First-principles data

formula; system; functional; remark; ²H quadrupolar coupling constant (C_Q) [MHz]; η (EFG)
amorphous InGaZnO4 of low density (5.24 g/cm³); "H atom (neighbours In at 1.83 Å (which has 5 O), Zn at 2.01 Å (4 O); nearest O at 2.55 and 2.61 Å) at interstitial H (charge -1; as H on metal; nearest metals In at 1.8 Å, Zn at 2.0 Å, Zn at 2.4 Å, Zn at 2.5 Å and In at 3.2 Å)"; LAK on r2SCAN geometries; "such values missed their lab check, which had only other elements; a learned potential made the glass; usually not the lowest form at this charge"; 0.038; 0.51